Simulation summary

formula; functional; remark; enthalpy change of the reaction at 298 K [eV]
reaction MoOF4(g) + 5/3 CH3CH(CH3)OH(g) → Mo(s) + 3/2 CH3C(CH3)O(g) + 1/2 CO2(g) + 1/6 H2O(g) + 4 HF(g); ωB97M-V with measured sublimation enthalpies; this method missed its lab check; 1.03